{"compound": "In_Al substitution at the CSL Σ5 (310)[001] symmetric tilt boundary in θ CuAl2", "system": "solute on the Al site 2.2 Å away from the interface plane, boundary area of 0.91 nm² per solute atom", "method": "r2SCAN meta-GGA", "remark": "not checked against measurements", "segregation energy relative to a substitutional site in bulk CuAl2 (negative = favorable segregation) [eV]": -0.07}